crystal & case & theory & remark & result \\
\hline
the reaction iPr-amd* + HI* → HiPr-amd* + I* on Cu(111) & HiPr-amd: N,N'-diisopropylacetamidine, iPr-amd: N,N'-diisopropylacetamidinate & harmonic transition-state theory on RPBE//rev-vdW-DF2 & probably too high; no saddle, as the path falls straight to the products & common logarithm of the rate constant of the forward reaction in s⁻¹ per site, at 200 °C and unit coverages 11.5; common logarithm of the rate constant of the forward reaction in s⁻¹ per site, at 300 °C and unit coverages 11.7; common logarithm of the rate constant of the forward reaction in s⁻¹ per site, at 400 °C and unit coverages 11.9; 300 °C reverse rate constant per site at unit coverages, log10(k/s⁻¹) -3.6 \\
amorphous InZnO_x (In/Zn = 1/3) & In atom (bonded to 5 O; 3.49 Å from the defect) at an O vacancy holding one H (charge -1; as H on metal; the missing O was bonded to 1 In and 3 Zn; nearest metals Zn at 1.5 Å, Zn at 2.0 Å, Zn at 2.1 Å, In at 2.1 Å and In at 3.5 Å) & LAK on r2SCAN geometries & such values missed their lab check, which had only other elements; a learned potential made the glass; it may ionize in a larger cell; metals trap two of the electrons, and in HSE06 such forms are almost never as stable as charge +1 & ¹¹⁵In C_Q -161 MHz \\
W(100) (bcc) + 8.1 at./nm² C (random deposition + anneal) & arithmetic mean, n = 2 samples, simulation cell 161 Å² in area & PBEsol + Boltzmann transport & the same calculation in r2SCAN missed its lab check; the bare face reconstructs in this cell & diffusivity of surface scattering, 1 - p (0 if perfectly specular) 0.786; resistivity size-effect coefficient per surface, Δρ × t, thick-film limit 13.61 μΩ cm nm \\
HfO₂ (amorphous) contacted on both sides by Ti₃AlC(001) & added Si atom (bonded to 4 O at 1.61 to 1.66 Å; 3.2 Å into the amorphous HfO2 from the electrode's outer plane) at Si on Hf's site (3.2 Å into the amorphous HfO2 from the electrode's outer plane) in a stack & DFT (r2SCAN) & one small model of the interface; the stack's own moments are left out & Bader charge on Si in the ground state 3.31 e; number of extra electrons on the core-ionised atom in bands within approximately 1 eV of the Fermi level 0.11 \\
freestanding HfO₂ membrane with (011) faces and 8 cation layers, derived from the polar oIII polymorph (Pca2_1) & polar c axis, 1 × (3 O → 2 N) per 37 Å² cell on each surface & one-shot HSE06 on r2SCAN+rVV10 orbitals and geometries & not checked against measurements & polymorph energy of the bulk from which the slab was cut, measured from the monoclinic (P21/c) bulk 71.9 meV per cation \\
isolated system of one neutral krypton atom and one neutral ruthenium atom & lowest-energy state found, zero impact parameter, as a function of c.m. collision energy & scalar-relativistic MP2 & not checked against measurements & distance of closest approach r_0 at E = 3000 eV 0.4636 Å \\
formation of NH₂NH* and H* from N₂H₄* on the Ru(0001) slab with Cp preadsorbed at a surface density of 1.3 nm⁻² & lateral cell area: 1.59 nm² & r2SCAN+rVV10//rev-vdW-DF2 & not checked against measurements & reaction energy relative to isolated adsorbed species, without coadsorbate interactions -0.87 eV \\
Si–N bond cleavage by F⁻ in the silicon nitride cluster model Si(NHSiH₃)₂F-NHSiH₃ in aqueous solution & 3 additional explicit H₂O, etchant at 1 mol L⁻¹, alternative pathway (associative) rather than the lowest found & LC-ωPBE-D3(BJ)/SMD//B3LYP-D4 & this method missed its lab check; ωB97M-V's Si-N barriers are far below those from measured etch rates & ΔG‡(25 °C, largest rise from reactants or any earlier minimum) 94.0 kJ/mol \\